We ran PBEsol on a single Mo adatom at a close-packed step, with Ti in every second site of its edge, of Mo(110) (remark: the adatom is metastable, as it's lower once it enters or rearranges the surface; the added element's arrangement is assumed) and found that its distance to the closest Mo atom at the foot of the step is 2.38 Å, its Bader charge at the step's foot is -0.22 e and its absolute value of the Hirshfeld magnetic moment at the step's foot is 0.00 Bohr magnetons.